Simulation summary

PBE gives C15 TaCo2 (space group Fd-3m) (no spin) a D_calc of 13.07 g cm⁻³, a cohesive energy (E_coh) of 6.28 eV atom⁻¹ and a Fermi-level density of states of 1.87 per eV per atom. Experiment gives TaCo2 (α, MgZn2 type, P63/mmc) a density of 12.73 g/cm³ (X-ray density, X-ray diffraction).
r2SCAN+U gives NiNbCl₆ (space group P312) (remark: the magnetic order is undecided) a net magnetic moment μ of 0.00 Bohr magnetons per atom.
PBEsol predicts that RbMn₂PTe (space group I4mm) has an E_f of -0.38 eV atom⁻¹.
r²SCAN predicts that Sc₂AlSiB₂C₂ (space group P3m1) has a net magnetic moment μ of 0.00 Bohr magnetons per atom.